compound	symmetry	method	result
La$_{4}$CoAu	#15	r²SCAN	plasma frequency 2.03 eV; v$_{F}$,rms 2.32 ×10⁵ m/s; ρλ 29.5 ×10⁻¹⁶ Ω m²; ħω_p,min 1.78 eV; largest intraband plasma frequency 2.21 eV; ρλ product along the best axis 24.9 ×10⁻¹⁶ Ω m²
In$_{5}$Ti$_{2}$Cl$_{12}$	#12	r2SCAN+U+rVV10	Bader volume averaged over In sites 26.8 Å3; Bader volume averaged over Ti sites 9.6 Å3; Bader volume averaged over Cl sites 28.7 Å3